Computed values

Q: What does r2SCAN+rVV10 give for the reaction O-SiMe2(NMe2)* + O3 → O-SiMe(NMe2)(CH2-OOOH)* (oxidant's insertion; following O-H* + SiMe2(NMe2)2 → O-SiMe2(NMe2)* + HNMe2; the grafted Si is bonded to one O of the surface) on SiO2(101) surface (α-cristobalite) bearing 4.9 OH/nm² as single silanols (1.63 nm² slab cell) (remark: an electron probably moves on adsorption; the surface has already gained unpaired spins)?
A: The zero-point energy correction to the activation energy from the adsorbed state is -0.18 eV and the ZPE contribution to the adsorption energy of the precursor state before reaction is 0.04 eV.

Task: estimate the r2SCAN+rVV10 result for the etch step (*Si)3SiH + H2O(g) + H2O(g) → (*Si)2SiH(OH) + *SiH + H2O(g) (H2O breaking the Si-Si back bond, with a second H2O as the proton's relay) on mono-H-terminated Si(111), one H per top-layer Si (lateral cell area of 1.15 nm²).
Answer: zero-point correction to the activation barrier from the adsorbed state -0.09 eV, ZPE(TS) − ZPE(separated reactants) 0.04 eV, zero-point correction to the joint adsorption energy of both molecules before they react 0.14 eV and zero-point contribution to the reaction energy with reactants and products both at infinite separation 0.02 eV